Simulation summary

Within r2SCAN, IrMn3Zr2 (R-3m, #166) is found to have a formation enthalpy of -0.47 eV atom⁻¹.